Computed values

hexagonal lanthanum sesquioxide, silicon-oxygen pair (Si(La)–O(i)), charge +2, spin 1/2, about Cs symmetry | HSE06 hybrid DFT | net spin on all the La atoms 0.01 electrons | net spin on all the O atoms 0.99 electrons | net spin on all the Si atoms 0.00 electrons